C54 TiSi2, (001)-oriented surface, 6.4 Å film
functional: DFT (LDA)
work function: 4.02 eV
experiment: TiSi2 (Fddd): work function = 3.95 eV

Th3Ge2 [P4/mbm], (101) surface, 3.6 Å film
functional: DFT-PBEsol
work function: 3.55 eV

Ir2Cu [I4/mcm], (101)-oriented surface, 5.3 Å film
functional: DFT-PBEsol
work function: 5.18 eV

Ge2SSe, neutral Ge_Se in a sheet, 32-atom cell
functional: DFT-PBEsol
remark: doubtful: the k-mesh, or the interpolation on it, may be too coarse
work function: 4.49 eV

ReFe3 [P63/mmc], (0001) surface, 6.0 Å film
functional: DFT (r2SCAN)
remark: doubtful
work function: 5.09 eV

ZrTe2 [P-3m1], 2D sheet, 1 layer
functional: PBE+D3(BJ)
work function: 4.84 eV

FeMn [P4/mmm], (101)-oriented surface, 7.9 Å film
functional: DFT-PBEsol
remark: doubtful
work function: 5.13 eV

WMoSi4 [C2/m], (100)-oriented surface, 15.6 Å film
functional: DFT-PBEsol
work function: 4.53 eV